PBEsol run on Si: the Si(001) surface with 1 B and 1 C added, structure ea79cd finished: energy from the start = -1.89 eV